Computed values

formula & system & functional & remark & work of separation at the weakest cut [J m⁻²] \\
\hline
Pd3Si-terminated Fe2P-type Pd2Si(0001) / 7.4 O atoms per nm² / Pd3Si2-terminated Fe2P-type Pd2Si(0001) junction & bottom-to-top order, close-packed directions parallel, both leads aligned & DFT-r2SCAN & this method missed its lab check; an idealized interface; the parted faces rebuild; a lower structure may exist & 1.99 \\